crystal	space group	system	theory	remark	result
Ge4SeS3	Pm	-	r2SCAN+rVV10	-	pressure coefficient of the highest-frequency mode 6.5 cm-1/GPa; mode gamma of the highest-energy phonon 0.42; minimum of −∂ln ω<sub>i</sub>/∂ln V over modes with ω<sub>i</sub> ≥ 50 cm-1 0.08; K<sub>0</sub> 21 GPa
rhombohedral scandium carbodiimide	R-3c, No. 167	-	r²SCAN	-	one-dimensional rms displacement of Sc atoms at 0 K 0.044 Å; one-dimensional rms displacement of C atoms at 0 K 0.058 Å; one-dimensional rms displacement of N atoms at 0 K 0.064 Å
rhombohedral Ga<sub>4</sub>CdSb<sub>4</sub>S	R3m, No. 160	mobile holes (h⁺)	r2SCAN with spin–orbit coupling	The undoped crystal's own electrons and holes change the coefficient by 10 μV/K or more up to 10¹⁸ per cm³ at 600 K and up to 10¹⁹ at 900 K, and the second set's often at heavier doping and lower temperature too. Those values, of which some even have their sign reversed, hang on the gap, and on giving electrons and holes the same relaxation time. r2SCAN usually makes a gap too narrow. HSE06 gives these bands a gap of 0.55 eV	(S²σ/τ)_max at T = 300 K 3.2 ×10¹⁰ W/(m K² s); (S²σ/τ)_max at T = 600 K 9.0 ×10¹⁰ W/(m K² s); (S²σ/τ)_max at T = 900 K 16 ×10¹⁰ W/(m K² s)
Nb7B6C3	Cmmm	-	r²SCAN	-	mean Nb on-site force constant 295 N/m; mean B on-site force constant 236 N/m; mean C on-site force constant 242 N/m
rhombohedral CaSnC<sub>2</sub>O<sub>6</sub>	R-3, No. 148	-	r²SCAN	-	energy above hull (E<sub>hull</sub>) 112 meV/atom; atomisation energy per atom 5.63 eV per atom; density 3.52 g/cm3; formation energy with SOC -1.867 eV per atom
Gd3ScO6	R-3	-	GGA-PBEsol	without LO-TO splitting	highest phonon wavenumber at q = 0 (without LO–TO splitting) 607 cm-1
trigonal Mg<sub>2</sub>CaAsP	P3m1, No. 156	-	r²SCAN	-	highest polar LO phonon frequency 363 cm-1
triclinic Nb<sub>3</sub>VP<sub>6</sub>O<sub>24</sub>	P1, No. 1	-	r2SCAN+U	-	energy above hull (E<sub>hull</sub>) 0.0 meV/atom; density 3.11 g/cm3